| Crystal | Case | Functional | Remark | Result |
|---|---|---|---|---|
| pristine hexagonal La2O3(0001) | S atom (in SH; bonded to H, and to 3 La of the surface) of reacted H2S (split into SH (on La) and H (on O)), adsorption density 0.83 nm⁻² | r2SCAN ΔSCF on r2SCAN+rVV10 geometries | not checked against measurements; other products may be lower; a little less sure, as it converged slowly | S 2p3/2 core-level shift with respect to S bound to 2 H atoms in gaseous H2S -4.13 eV; final-state contribution to the S 2p3/2 core-level shift relative to S bonded to 2 H in gas-phase H2S -2.49 eV |
| bare Rh(111) surface | S atom (in CH3S; bonded to C, and to 3 Rh of the surface) of reacted MeSH (split into CH3S (on Rh) and H (on Rh)), adsorption density 1.01 nm⁻² | PBEsol ΔSCF on r2SCAN+rVV10 geometries | not checked against measurements; other products may be lower | core-level S 2p3/2 binding-energy shift (relative to S bonded to H and C in gaseous MeSH, after adding the adsorbate-free surface's work function) -1.14 eV |
| gaseous diethyl sulfide (Et2S) | S atom (bonded to 2 C), isolated molecule | all-electron r2SCAN ΔSCF on r2SCAN+rVV10 geometries | - | S 2p3/2 core-level shift with respect to S bound to 2 H atoms in gaseous H2S -1.75 eV |
| bare m-HfO2(-111) surface | S atom (in CH3S; bonded to C, and to 2 Hf of the surface; accepting an H bond from O) of reacted MeSH (split into CH3S (on Hf) and H (on O)), adsorption density 0.76 nm⁻² | r2SCAN ΔSCF on r2SCAN+rVV10 geometries | not checked against measurements; other products may be lower | core-level S 2p3/2 binding-energy shift (relative to S bonded to H and C in gaseous MeSH) -2.68 eV; initial-state part of the S 2p3/2 shift (relative to S bonded to H and C in gaseous MeSH) -0.36 eV; final-state (screening) part of the S 2p3/2 shift (relative to S bonded to H and C in gaseous MeSH) -2.32 eV |
| bare W(110) surface | S atom (bonded to 4 W of the surface) of reacted COS (split into CO (on W) and S (on W)), adsorption density 0.88 nm⁻² | r2SCAN ΔSCF on r2SCAN+rVV10 geometries | not checked against measurements; other products may be lower | ΔBE(S 2p3/2) vs. S bonded to C in COS(g) (adsorbate-free surface work function Φ added) -3.91 eV; S 2p3/2 BE shift, initial-state part (adsorbate-free surface WF added, reference: S bonded to C in gas-phase COS) 0.18 eV; electronic relaxation part of the work-function-corrected sulfur 2p3/2 XPS shift vs. S attached to C in COS vapour (Φ of the adsorbate-free surface added) -4.09 eV |